Computed values

When ordered In$_{0.5}$Ga$_{0.5}$BAs$_{2}$ (space group Cm, no. 8) is calculated with PET-MAD-S 1.6 (machine-learned potential), the formation energy per atom is -0.1 eV per atom.

We ran PET-OMat-S (machine-learned potential) on ordered Ba$_{2.5}$Sr$_{0.5}$LaIn$_{4}$ (space group I4/mmm, no. 139) (-1% biaxial strain in the (100) plane) and found that its V/N is 36 Å3/atom.

We ran DFT-r2SCAN on lanthanum copper oxide (LaCuO$_{3}$) (space group Pm$\bar{3}$m, no. 221) (at 8 GPa) and found that its calculated bandgap energy is 0.0 eV.

We ran DFT-r2SCAN on BaAs3 (space group P21/c) and found that its calculated E$_{g}$^dir is 1.516 eV.

We ran DFT-HSE06 on ordered NaIn$_{0.5}$Al$_{0.5}$Se$_{2}$ (space group I$\bar{4}$, no. 82) and found that its calculated E$_{g}$^dir is 3.001 eV and its hole eff. mass (directional harmonic avg.) is 0.635 mₑ.

We ran r²SCAN+rVV10 on STe$_{3}$VW (space group P3m1, no. 156) (spins ferromagnetic) and found that its electronic DOS in a window of about ±0.4 eV centered on the Fermi energy is 0.224 states/eV per atom, its electron spin polarization in an energy window around E$_{F}$ is 11.90 % and its maximum atom-resolved spin moment is 1.158 Bohr magnetons.

We ran PBEsol+SOC on C$_{8}$H$_{5}$NiS$_{5}$ (space group P2$_{1}$, no. 4) (at 1.5 GPa) and found that its net spin moment is 0.1 μB per atom.

We ran OFR2 on V5Pt (space group C2/m) and found that its V/N is 13 Å3/atom.